DFT (r2SCAN) gives In$_9$LaCa$_2$ (space group P4/mmm) a shear modulus of 26.8 GPa, a Young's modulus of 67.4 GPa, a Poisson ratio of 0.26, a density of 6.63 g/cm³, a hydrostatic bulk modulus of 46.6 GPa and a universal anisotropy index of 0.11.

DFT (r2SCAN) predicts that BaLaAuSi3 (space group Fmmm) has a shear modulus of 48.8 GPa, a Young's modulus of 121 GPa, a Poisson ratio of 0.23, a density of 6.39 g/cm³, a hydrostatic bulk modulus of 74.3 GPa and a universal anisotropy index of 0.20.

DFT (r2SCAN) gives Al$_3$Ba$_2$Si (space group Pmm2) a shear modulus of 34.6 GPa, a Young's modulus of 82.5 GPa, a Poisson ratio of 0.19, a density of 3.56 g/cm³, a hydrostatic bulk modulus of 43.6 GPa and a universal anisotropy index of 0.16.

DFT (r2SCAN) predicts that MoCr4Al (space group F-43m) has a shear modulus of 106 GPa, a Young's modulus of 277 GPa, a Poisson ratio of 0.31, a density of 7.23 g/cm³, a hydrostatic bulk modulus of 240 GPa and a universal anisotropy index of 0.07.

DFT (r2SCAN) gives PdBi$_2$CaO$_6$ (space group R3) a shear modulus of 21.8 GPa, a Young's modulus of 60.8 GPa, a Poisson ratio of 0.40, a density of 7.81 g/cm³, a hydrostatic bulk modulus of 93.2 GPa and a universal anisotropy index of 8.9.

DFT (r2SCAN) gives IrHf$_6$As$_2$ (space group P-62m) a shear modulus of 81.1 GPa, a Young's modulus of 206 GPa, a Poisson ratio of 0.27, a density of 13.5 g/cm³, a hydrostatic bulk modulus of 149 GPa and a universal anisotropy index of 0.20.

DFT (r2SCAN) predicts that LaRhGe3 (space group I4mm) has a shear modulus of 51.1 GPa, a Young's modulus of 132 GPa, a Poisson ratio of 0.29, a density of 7.69 g/cm³, a hydrostatic bulk modulus of 105 GPa and a universal anisotropy index of 0.03.

DFT (r2SCAN) predicts that Cr$_3$Ta$_2$Si (space group R-3m) has a shear modulus of 145 GPa, a Young's modulus of 365 GPa, a Poisson ratio of 0.26, a density of 11.1 g/cm³, a hydrostatic bulk modulus of 255 GPa and a universal anisotropy index of 0.05.

DFT (r2SCAN) predicts that Ir$_3$VHf$_4$ (space group I4/mmm) has a shear modulus of 65.6 GPa, a Young's modulus of 177 GPa, a Poisson ratio of 0.35, a density of 16.1 g/cm³, a hydrostatic bulk modulus of 190 GPa and a universal anisotropy index of 0.36.

DFT (r2SCAN) predicts that Cu$_4$Tb$_3$Ge$_4$ (space group Immm) has a shear modulus of 73.9 GPa, a Young's modulus of 180 GPa, a Poisson ratio of 0.22, a density of 8.80 g/cm³, a hydrostatic bulk modulus of 108 GPa and a universal anisotropy index of 0.11.

DFT (r2SCAN) predicts that Ta$_3$Si$_2$ (space group P4/mbm) has a shear modulus of 130 GPa, a Young's modulus of 327 GPa, a Poisson ratio of 0.26, a density of 12.7 g/cm³, a hydrostatic bulk modulus of 224 GPa and a universal anisotropy index of 0.12.

r²SCAN+rVV10 predicts that NH₄F·NH₃ (space group No. 29) has a shear modulus of 6.8 GPa, a Young's modulus of 18.5 GPa, a Poisson ratio of 0.37, a density of 1.09 g/cm³, a hydrostatic bulk modulus of 23.4 GPa and a universal anisotropy index of 0.24.

DFT (r2SCAN) predicts that Mo$_2$Nb$_6$Ta (space group C2/m) has a shear modulus of 41.8 GPa, a Young's modulus of 117 GPa, a Poisson ratio of 0.40, a density of 9.86 g/cm³, a hydrostatic bulk modulus of 195 GPa and a universal anisotropy index of 1.3.

DFT (r2SCAN) predicts that GaCo$_2$Ho$_6$ (space group Immm) has a shear modulus of 31.8 GPa, a Young's modulus of 80.7 GPa, a Poisson ratio of 0.27, a density of 9.18 g/cm³, a hydrostatic bulk modulus of 58.0 GPa and a universal anisotropy index of 0.05.

DFT (r2SCAN) predicts that Ir$_2$NbTiSr (space group I-4m2) has a shear modulus of 47.0 GPa, a Young's modulus of 127 GPa, a Poisson ratio of 0.35, a density of 9.81 g/cm³, a hydrostatic bulk modulus of 137 GPa and a universal anisotropy index of 0.22.

r²SCAN+U gives VAl$_2$La$_3$O$_9$ (space group C2/m) a shear modulus of 117 GPa, a Young's modulus of 294 GPa, a Poisson ratio of 0.26, a density of 6.56 g/cm³, a hydrostatic bulk modulus of 204 GPa and a universal anisotropy index of 0.07.

DFT (r2SCAN) predicts that CaH$_4$P$_2$O$_8$ (monobasic calcium phosphate) (space group P-1) has a shear modulus of 16.1 GPa, a Young's modulus of 39.8 GPa, a Poisson ratio of 0.24, a density of 2.39 g/cm³, a hydrostatic bulk modulus of 19.1 GPa and a universal anisotropy index of 2.6. Experimentally, CaH4P2O8 (P-1) has a density of 2.58 g/cm³ (triclinic).

DFT (r2SCAN) predicts that Cu$_2$Pt$_5$Fe (space group I4/mmm) has a shear modulus of 84.0 GPa, a Young's modulus of 225 GPa, a Poisson ratio of 0.34, a density of 17.1 g/cm³, a hydrostatic bulk modulus of 230 GPa and a universal anisotropy index of 0.69.

DFT (r2SCAN) gives AgMgBa (space group P-62m) a shear modulus of 7.7 GPa, a Young's modulus of 21.1 GPa, a Poisson ratio of 0.37, a density of 4.78 g/cm³, a hydrostatic bulk modulus of 26.8 GPa and a universal anisotropy index of 2.9.

r²SCAN+U+rVV10 predicts that VCl$_3$·6H$_2$O (space group P2$_1$/c) has a shear modulus of 8.7 GPa, a Young's modulus of 23.0 GPa, a Poisson ratio of 0.32, a density of 1.92 g/cm³, a hydrostatic bulk modulus of 21.2 GPa and a universal anisotropy index of 0.58.

DFT (r2SCAN) gives Ba2GaNbO6 (space group Fm-3m) a shear modulus of 92.2 GPa, a Young's modulus of 234 GPa, a Poisson ratio of 0.27, a density of 6.76 g/cm³, a hydrostatic bulk modulus of 169 GPa and a universal anisotropy index of 0.48.

r²SCAN+U gives MnSO$_3$ (manganous sulfite) (space group R-3) a shear modulus of 27.1 GPa, a Young's modulus of 71.8 GPa, a Poisson ratio of 0.32, a density of 3.46 g/cm³, a hydrostatic bulk modulus of 68.1 GPa and a universal anisotropy index of 0.91. Measurements on MnSO3 (phase not stated) find a density of 4 g/cm³ (298 K).

DFT (r2SCAN) gives GaZrPd$_2$ (space group P6$_3$/mmc) a shear modulus of 50.7 GPa, a Young's modulus of 138 GPa, a Poisson ratio of 0.36, a density of 9.10 g/cm³, a hydrostatic bulk modulus of 160 GPa and a universal anisotropy index of 0.29.

DFT (r2SCAN) predicts that NbLuN$_2$ (space group P6$_3$/mmc) has a shear modulus of 187 GPa, a Young's modulus of 453 GPa, a Poisson ratio of 0.21, a density of 10.5 g/cm³, a hydrostatic bulk modulus of 261 GPa and a universal anisotropy index of 0.02.